DFT results

DFT (LDA) gives orthorhombic Ga4P3Sb in Amm2, No. 38 (remark: doubtful: the gap is so narrow that the bands may be crossed or inverted) a computed smallest valence-to-conduction band gap at the same k-point of 0.063 eV.

HSE03 gives antiperovskite tetramanganese nitride (under 6 GPa) a computed band gap of 0.00 eV.